DFT results

Compound & Symmetry & Case & Method & Result \\
\hline
SrPd$_{2}$Sb (100) surface & Pnma, no. 62 & film 11.6 angstroms in thickness & PBEsol & DOS within ~0.2 eV of E$_{F}$ 0.548 states/eV per atom \\
YSc$_{8}$ (110) surface & I4/mmm, no. 139 & film 13.8 angstroms in thickness & WC & DOS within ~0.2 eV of E$_{F}$ 2.298 states/eV per atom \\
ZrAgAl & - & film, in (001) orientation,, thickness t ≈ 11 Å (ordered-cell indices) & GAM & DOS within ~0.2 eV of E$_{F}$ 0.654 states/eV per atom \\
SrAg$_{4}$ & I4/mmm, no. 139 & - & HSE06 & DOS within ~0.2 eV of E$_{F}$ 0.308 states/eV per atom \\
BaPd$_{2}$Ag$_{4}$ (100) surface & I4/mmm, no. 139 & film 10.5 angstroms in thickness & r2SCAN+SOC & DOS within ~0.2 eV of E$_{F}$ 0.327 states/eV per atom \\
Ca$_{2}$Ni & Cmcm, no. 63 & - & r2SCAN & DOS within ~0.2 eV of E$_{F}$ 0.697 states/eV per atom \\
Au2Ag & I4/mmm & (001) surface, 12.3 Å film & HSE06 & DOS within ~0.2 eV of E$_{F}$ 0.203 states/eV per atom \\
Sr$_{2}$N$_{2}$Cl & C2/c, no. 15 & - & PBEsol & DOS within ~0.2 eV of E$_{F}$ 0.421 states/eV per atom; VRH shear modulus G 25.06 GPa; Hill-averaged Young's modulus 64.09 GPa; polycrystalline Poisson's ratio ν (Hill average) 0.279; polycrystalline longitudinal sound velocity 4.454 km s⁻¹; polycrystalline shear wave velocity 2.466 km s⁻¹ \\